Crystal; Symmetry; Functional; Remark; net magnetic moment μ [Bohr magnetons per atom]; experiment
CaMo2O4; I-4m2; r2SCANh; -; 0.00; -
Au2 Mn1; I4/mmm; DFT (r2SCAN); the magnetic order is undecided; 1.41; saturation moment per atom 1.16 μB (tetragonal, in a saturating field, field-induced ferromagnetic state, extrapolated to infinite field and 0 K, magnetization)
Ag1 O8 Tm1 W2; I4̄; DFT (r2SCAN); 4f moments left out; 0.00; -
BaTe₃ (barium tritelluride); P4̄2₁m; DFT (r2SCAN); -; 0.00; -
Li2CdGeTe4; I-42m; r2SCAN+rVV10; -; 0.00; -
PbBiO₂I (lead bismuth oxyiodide); Cmcm; DFT (r2SCAN); -; 0.00; -
Hf3 Te1; I4̄; DFT (r2SCAN); -; 0.00; -
Mg2SnSiP4; I-4; DFT (r2SCAN); -; 0.00; -
Hg2 S3 Zn1; Cmc2₁; HSEsol; -; 0.00; -
Au1 I4 Rb2; P4/mmm; DFT (r2SCAN); -; 0.00; -
Br6 Cs2 Na1 Sb1; Fm3̄m; r2SCAN+rVV10; -; 0.00; -
In1 Sb2 Se3; P3̄m1; r2SCAN+rVV10; -; 0.00; -
O5 Sc2 Ti1; Pnma; hybrid DFT (HSE06); -; 0.00; -
Ga1 Si1 Te3; P3̄1m; HSE06+D3; -; 0.00; -
Ta3 Te2; I4/mmm; vdW-DF3-opt2; -; 0.00; -
Fe13Ga3; Pm-3m; DFT (r2SCAN); -; 2.08; -